DFT results

When IrRuZr₆ (I4/mmm, #139) is calculated with DFT (r2SCAN), the elastic constant C11 is 193 GPa, the elastic constant C12 is 108 GPa, the elastic constant C13 is 92.0 GPa, the elastic constant C33 is 160 GPa, the elastic constant C44 is 68.3 GPa and the elastic constant C66 is 47.9 GPa.
When Y4Sn2C (I4/mmm) is calculated with DFT (r2SCAN), the elastic constant C11 is 162 GPa, the elastic constant C12 is 23.0 GPa, the elastic constant C13 is 31.5 GPa, the elastic constant C33 is 152 GPa, the elastic constant C44 is 32.6 GPa and the elastic constant C66 is 52.4 GPa.
When Na₂PdS₂ (Cmc2₁, #36) is calculated with DFT (r2SCAN), the elastic constant C44 is 22.7 GPa, the elastic constant C55 is 10.3 GPa and the elastic constant C66 is 17.7 GPa.
We ran DFT (r2SCAN) on turquoise (CuAl₆(PO₄)₄(OH)₈·4H₂O) and found that its elastic constant C45 is 7.5 GPa, its elastic constant C46 is 10.7 GPa and its elastic constant C56 is 6.4 GPa.
We ran DFT (r2SCAN) on TaRh2Cu (Fm-3m) and found that its elastic constant C11 is 273 GPa, its elastic constant C12 is 237 GPa and its elastic constant C44 is 130 GPa.
We ran DFT (r2SCAN) on AlCl₄Li (P2₁/c, #14) and found that its elastic constant C44 is 6.2 GPa, its elastic constant C55 is 7.7 GPa, its elastic constant C66 is 5.3 GPa, its elastic constant C15 is 1.8 GPa, its elastic constant C25 is -0.8 GPa and its elastic constant C35 is -0.2 GPa.
We ran DFT (r2SCAN) on Ca₃CuPd (P2₁/m, #11) and found that its elastic constant C11 is 55.8 GPa, its elastic constant C12 is 31.3 GPa, its elastic constant C13 is 24.8 GPa, its elastic constant C22 is 62.2 GPa, its elastic constant C23 is 36.9 GPa and its elastic constant C33 is 46.0 GPa.
When C₉H₆FeO₈ (P-1, #2) is calculated with r2SCAN+rVV10, the elastic constant C11 is 18.9 GPa, the elastic constant C12 is 9.4 GPa, the elastic constant C13 is 7.8 GPa, the elastic constant C22 is 21.3 GPa, the elastic constant C23 is 10.6 GPa and the elastic constant C33 is 18.5 GPa.
When As₅La₈Si (I-4, #82) is calculated with r2SCAN+rVV10, the elastic constant C16 is 0.6 GPa.
We ran DFT (r2SCAN) on AlN₃SiSr (P2₁, #4) and found that its elastic constant C44 is 94.6 GPa, its elastic constant C55 is 112 GPa, its elastic constant C66 is 98.2 GPa, its elastic constant C15 is -36.1 GPa, its elastic constant C25 is 27.7 GPa and its elastic constant C35 is 18.9 GPa.
When Cl₈Mg₃Mn (R-3m, #166) is calculated with r2SCAN+U+rVV10, the elastic constant C11 is 74.5 GPa, the elastic constant C12 is 20.0 GPa, the elastic constant C13 is 8.5 GPa, the elastic constant C33 is 25.2 GPa, the elastic constant C44 is 6.0 GPa and the elastic constant C14 is 1.7 GPa.
When Mg5Ag (P-62m) is calculated with DFT (r2SCAN), the elastic constant C11 is 85.3 GPa, the elastic constant C12 is 30.9 GPa, the elastic constant C13 is 23.4 GPa, the elastic constant C33 is 103 GPa and the elastic constant C44 is 33.6 GPa.
When AsP₂Sc₄Se (P2/m, #10) is calculated with DFT (r2SCAN), the elastic constant C46 is 16.9 GPa.
We ran DFT (r2SCAN) on Ag₃F₇Sn (Cm, #8) and found that its elastic constant C11 is 84.5 GPa, its elastic constant C12 is 58.5 GPa, its elastic constant C13 is 53.7 GPa, its elastic constant C22 is 67.7 GPa, its elastic constant C23 is 62.6 GPa and its elastic constant C33 is 80.8 GPa.
When GaHf₂Ni₉ (P4/mmm, #123) is calculated with DFT (r2SCAN), the elastic constant C11 is 285 GPa, the elastic constant C12 is 155 GPa, the elastic constant C13 is 161 GPa, the elastic constant C33 is 279 GPa, the elastic constant C44 is 127 GPa and the elastic constant C66 is 117 GPa.
When C₂₈H₂₀Fe₂N₄O₂₀Sr (P-1, #2) is calculated with r2SCAN+rVV10, the elastic constant C45 is 4.2 GPa, the elastic constant C46 is -0.5 GPa and the elastic constant C56 is 0.5 GPa.